First-principles data

Within HSE06, C on O's site next to Fe on Ga's site in β-Ga2O3 in C2/m (charge +3, spin 2, on the Ga site with 6 O at a mean 2.00 Å and the O site with 3 Ga at a mean 1.87 Å, about Cs symmetry, nucleus: Ga with 5 O at 1.88 to 2.03 Å, 3.52 Å from the atom with the most spin, mean of 2 alike) is found to have a ⁶⁹Ga nuclear quadrupole coupling eQV_zz/h of 21.6 MHz, a η of 0.42, a site spin magnetisation (Voronoi-cell integration) of 0.004 electrons, a l = 0 projected spin population in the atom's PAW sphere of 0.002 electrons, a p contribution to the site's PAW-sphere spin magnetisation of 0.002 electrons and a d contribution to the site's PAW-sphere spin magnetisation of 0.001 electrons.